{"formula": "GaAlN2", "sg": "P3m1", "case": "+1.5% biaxial strain in the (0001) plane", "xc": "PET-OMAD-S (machine-learned potential)", "average volume per atom [Å3/atom]": 11}